Simulation summary

O₁₆Ti₃V₅ [No. 8] was studied in r2SCAN+U, where its net moment equals 0.21 μB/atom.